Computed values

## Pd5Pt(010) surface (C2/m), 4.1 Å film
DFT (PBEsol) results
vacuum work function: 4.82 eV

## CuCo5(11-20) surface (P-6m2), 3.7 Å film
HSE06 hybrid DFT results
remark: doubtful: the run may have ended in a false, metastable or unconverged electronic or spin state
vacuum work function: 4.21 eV

## CoCu4Al5 (C2/m), (100) surface, 20.0 Å film
DFT-LDA results
vacuum work function: 4.12 eV

## La2Mg6Ge3, (10-10) film, about 7 Å thick (on the ordered crystal's own axes), with Sn for the outermost Ge
optB86b-vdW results
vacuum work function: 3.94 eV

## CoIn (P6/mmm), (10-10) surface, 10.4 Å film
r²SCAN+rVV10 results
vacuum work function: 4.46 eV

## CuAu8Ge2(010) surface (C2/m), 5.3 Å film
r2SCAN meta-GGA results
vacuum work function: 4.95 eV

## TaW5 (C2/m), (100) surface, 4.8 Å film
HSE12s results
vacuum work function: 3.98 eV

## ScTe(11-20) surface (P63/mmc), 6.1 Å film
DFT (PBEsol) results
vacuum work function: 3.37 eV